- monoclinic Cr₅Cu (P2/m, no. 10): DFT (PBEsol) volume 11.2 Å³ per atom
- orthorhombic SrCaPdGa (Amm2, no. 38): DFT (r2SCAN) volume 27.7 Å³ per atom
- monoclinic Sn₂Si₃C₃ (Pm, no. 6): rSCAN density of states within about 0.2 eV of the Fermi level 0.176 states/eV per atom
- CsKRb2Li4Te4 (I4mm), +1.5% biaxial strain in the (001) plane: DFT (r2SCAN) strain normal to the (001) plane -1.327 %
- trigonal ordered In₀.₅Al₀.₅P₀.₂₅As₀.₇₅ (P3m1, no. 156), (10-10)-plane biaxial strain: -1.2%: hybrid DFT (HSE06) calculated smallest direct gap 1.627 eV, energy relative to the unstrained cell 3.165 meV/atom, mean in-plane stress, positive in tension -1.713 GPa
- tetragonal Ti₃NbZn₂ (P4/mmm, no. 123): BEEF-vdW volume 16.5 Å³ per atom
- orthorhombic YBiO₂Se (Cmcm, no. 63): DFT (r2SCAN) energy of formation -2.21 eV per atom
- L21 ZrPd₂Al: DFT (PBEsol) (remark: without LO-TO splitting) top optical phonon 243 cm⁻¹
- monoclinic ordered Zr₀.₅Ti₀.₅Te₂Br₂ (C2, no. 5): rVV10 lowest optical phonon at the zone centre (negative if imaginary) 47.32 cm⁻¹
- orthorhombic Li₃BrI₂ (Imm2, no. 44): DFT (r2SCAN) static permittivity 4.9
- Ni2PdSn (P4/mmm): DFT (r2SCAN) density 10.30 g/cm³, mean distance to the nearest neighbour 2.676 Å, mean distance from Pd to its 12 nearest neighbours 2.693 Å, mean distance from Ni to its 12 nearest neighbours 2.693 Å
- Mg4CdS5 (R3m): DFT (PBEsol) bulk modulus 59 GPa
- monoclinic Cs₂KCdF₆ (C2/m, no. 12): N12 volume 20.3 Å³ per atom
- BaPt2Li4 (I4/mmm): HSE03 density of states within about 0.2 eV of the Fermi level 0.419 states/eV per atom
- tetragonal ordered K₀.₅Na₀.₅RbSe (P4mm, no. 99): TASK onset of strong absorption (10 per μm) 4.990 eV, reflectance at 589 nm 6.779 %, refractive index at 589 nm 1.704, extinction coefficient at 589 nm 0.000, refractive index at 193 nm 2.079, extinction coefficient at 193 nm 0.708
- rhombohedral ordered Mg₀.₂₅Cd₀.₂₅Zn₀.₅S (R3m, no. 160), uniaxial [11-20] strain of -1.2%: PBEsol+U calculated smallest direct gap 1.651 eV